Simulation summary

According to HSE06@PBE, an ultrathin sheet of 4H-gallium selenide (1 layer) has an EA of 3.46 eV. Experimentally, GaSe (phase not stated) has an electron affinity of 3.35 eV.

At the DFT-HSE06 level, the (1 0 0) surface plane of LaTeF [P4/nmm, #129] (8.5 Å film) shows an EA of 3.05 eV.

According to HSEsol, an ultrathin sheet of Ga₂SeS (remark: doubtful) has an EA of 3.66 eV.

According to DFT-PBE, the (100) surface of In3Al2P5 [I-4m2] (8.1 Å film) has an EA of 4.13 eV.